DFT results

When Y2FeC2 in C2/m, #12 is calculated with DFT (r2SCAN) (remark: doubtful), the electronic DOS in a window of about ±0.4 eV centered on the Fermi energy is 0.476 states/eV per atom and the spin polarization near E_F is -22.85 %.
When Sc4IrNi2Cu in R-3m, #166 is calculated with DFT (r2SCAN), the electronic DOS in a window of about ±0.4 eV centered on the Fermi energy is 0.564 states/eV per atom.
When Ge_Si in Li4Pt3Si in R32, #155 (1 of 4 replaced) is calculated with vdW-DF-C09, the electronic DOS in a window of about ±0.4 eV centered on the Fermi energy is 0.255 states/eV per atom.
We ran DFT (r2SCAN) on Co_Rh in RhCu2In in P4/mmm, #123 (1 of 8 replaced) and found that its electronic DOS in a window of about ±0.4 eV centered on the Fermi energy is 0.313 states/eV per atom.
When YbCoNiSi2 in F222, #22 is calculated with DFT (r2SCAN) (remark: doubtful), the electronic DOS in a window of about ±0.4 eV centered on the Fermi energy is 0.459 states/eV per atom and the energy relative to the composition-weighted average of YbNi2Si2 and YbCo2Si2 in their I4/mmm forms is 4.810 meV atom⁻¹.
When neutral Cu_Rh in IrRhCuSi in F-43m, #216 (32 atoms per supercell) is calculated with DFT (PBEsol) (remark: doubtful: the average over energy may be far from the value at the Fermi level itself, and can even change the other way), the electronic DOS in a window of about ±0.4 eV centered on the Fermi energy is 0.366 states/eV per atom.
We ran HISS on Sr_Y in YScGa in P4/nmm, #129 (1 of 8 replaced) and found that its electronic DOS in a window of about ±0.4 eV centered on the Fermi energy is 0.708 states/eV per atom.
We ran DFT (PBEsol) on neutral V_Ni (site 2 of 3) in PdNi3Se6 in R3, #146 (30 atoms per supercell) and found that its electronic DOS in a window of about ±0.4 eV centered on the Fermi energy is 0.583 states/eV per atom.